formula	space group	functional	D(EF) [per eV per atom]
orthorhombic La₃Ni₂Pd₂Si₄	Immm, No. 71	DFT-r2SCAN	0.64